[PBE+D3(BJ)] CdHgZr2P3Cl3 in Cm (remark: doubtful: the cell and its end members may not have kept one structure): energy of mixing ΔE_mix (reference states: Cd2Zr2P3Cl3 and Hg2Zr2P3Cl3, both in space group C2/m) = 1.095 meV atom⁻¹